formula & symmetry & system & theory & result \\
\hline
Al2SnO5 & Cmcm, #63 & F interstitial & the study of a defect (r²SCAN, against HSE06's band edges, with one trapped carrier's self-interaction removed) & ΔE_f of the defect at midgap under optimal growth conditions for its formation 1.48 eV; ΔE_f of the interstitial (E_F at mid-gap, μ of the pure element) -1.48 eV \\
Cd4BeSe5 & I-4, #82 & - & r²SCAN+rVV10 & crystallographic density D_x 5.54 g/cm^3; energy relative to competing phases 15 meV/atom; cohesive energy per atom 3.03 eV atom⁻¹ \\
LuBiO4 & P4/nbm, #125 & Ni interstitial & the study of a defect (r²SCAN, against HSE06's band edges, with one trapped carrier's self-interaction removed) & ΔE_f of the defect at midgap under optimal growth conditions for its formation -0.57 eV; ΔE_f of the interstitial (E_F at mid-gap, μ of the pure element) -3.14 eV \\
caesium pentafluorotellurate(IV) & Pbcm, #57 & - & r²SCAN+rVV10 & magnetic moment per atom 0.00 μB/atom \\
Zn4InGaO7 & P63/mmc & - & r2SCAN meta-GGA & bulk modulus B 164 GPa \\
germanium(II) sulfide & Cmcm, #63 & - & r²SCAN+D4 & interlayer slip barrier per unit area 4.58 meV/Å² \\
Mg4RhAg3 & P4/mmm, #123 & - & r2SCAN meta-GGA & magnetic moment per atom 0.00 μB/atom \\
calcium pyrovanadate & C2/m, #12 & - & G0W0@r²SCAN & calculated spin-orbit-corrected G0W0 minimum direct gap 5.76 eV; calculated G0W0+SOC direct–fundamental gap difference 0.18 eV \\
Fe3Si2 & R-3m, #166 & (01-12)-oriented surface & r2SCAN meta-GGA & workfunction 4.61 eV \\
fcc platinum & - & - & r2SCAN meta-GGA & average energy of a set of vacancies 0.56 eV \\
Y3InTe2 & Immm, #71 & (0 1 0)-oriented surface & r²SCAN+rVV10 & workfunction 3.57 eV \\
LaB3O6 & C2/c & - & an optimally tuned hybrid (PBE-based, with a spin-orbit correction) & calculated smallest vertical gap minus fundamental gap at the optimally tuned hybrid level 0.00 eV \\